Calculated properties

GGA-PBEsol run on Cr2Os (Fd-3m) finished: DOS within ~0.2 eV of EF = 0.751 states/eV per atom
MS-PBEl run on A15 V3Au, +1.5% biaxial strain in the (111) plane, other dimensions held finished: DOS within ~0.2 eV of EF = 1.592 states/eV per atom, strain-induced change in total energy = 5.936 meV per atom, average of the two in-plane principal stresses (tension taken as positive) = 5.549 GPa